Computed values

| Crystal | System | Functional | Remark | F–Sn(surf) bond length [Å] | z coordinate relative to the highest non-hydrogen atom of the slab without adsorbate [Å] |
|---|---|---|---|---|---|
| bare r-SnO2(110) (rutile phase) | F atom (bonded to Sn of the surface) of reacted MoF6 (split into F5Mo (on O and Sn) and F (on Sn)), coverage 0.78 per nm² | r²SCAN+rVV10 | other products may be lower | 1.93 | 0.5 |